Simulation summary

The reaction NH3(g) → NH2* + H* (dissociative adsorption) at the two atoms of one dimer (bare Ge and bare Ge) on otherwise Cl-covered Ge(001)-2×1 (2.56 nm² cell) was studied in r2SCAN+rVV10, where its N-Ge distance at the transition state (a bond that the reaction forms) equals 1.92 Å, its H-Ge distance at the transition state (a bond that the reaction forms) equals 1.73 Å, its N-H distance at the transition state (a bond that the reaction breaks) equals 1.60 Å and its lower bound on the transition state's imaginary frequency equals 1153 cm-1. Within DFT (r2SCAN), a free-standing 3.08 nm thick (111) film of Rh in Fm-3m (14 atomic layers, with 8 H atoms/nm² adsorbed in an ordered layer on the top face, 300 K, current along [1-21]) (remark: not checked against measurements; magnetic here, unlike the bulk, perhaps spuriously; functionals differ widely on its moments) is found to have a ballistic conductance per width (Fermi level shifted by -0.2 eV) of 69.4 G₀/nm, a ballistic conductance per width (Fermi level shifted by -0.1 eV) of 68.7 G₀/nm, a ballistic conductance per width (Fermi level shifted by +0.1 eV) of 67.3 G₀/nm and a ballistic conductance per width (Fermi level shifted by +0.2 eV) of 66.3 G₀/nm. Within LDA on r2SCAN+rVV10 geometries, a free-standing HfO2 slab (parent phase: tetragonal P42/nmc, orientation: (100), cation layers: 8) (Miller indices refer to a 3.6 × 3.6 × 5.2 Å cell, 2×1 supercell, clean surfaces) (remark: not checked against measurements; it may have no barrier to the lower form; only metastable) is found to have a surface energy (mean of both faces) of 2.00 J/m², an energy relative to the bulk monoclinic (P21/c) phase of 688.0 meV per cation and a magnitude of the difference between its faces' vacuum levels of 1.50 eV. a shorted wurtzite-Al0.67Sc0.33N (0001) capacitor with Mo(110) as the lower and W(110) as the upper electrode (8 cation planes thick, ordered alloy with zigzag chains of the rarer cation, bcc Mo and bcc W strained to fit the film, abrupt single-domain model, polarized away from the top interface) was studied in RPBE on r2SCAN+rVV10 geometries (remark: the same calculation in HSE06 missed its lab check), where its electron barrier (interface that the polarization points away from) equals 0.83 eV, its electron barrier (interface that the polarization points toward) equals 1.26 eV, its hole barrier (interface that the polarization points away from) equals 2.17 eV and its hole barrier (interface that the polarization points toward) equals 1.73 eV.